First-principles data

solid Gd(C2H12B2N)3(thf) (C2H12B2N has SMILES [BH3-][N+]([BH3-])(C)C), molecular crystal, space group Pca21, 8 formula units per primitive cell, an ordered model of a disordered crystal
functional: rev-vdW-DF2
volumetric mass density: 1.321 g/cm3
shortest unit-cell edge: 10.249 angstrom
lattice constant along the cell axis of intermediate length: 20.319 angstrom
maximum cell length: 21.471 angstrom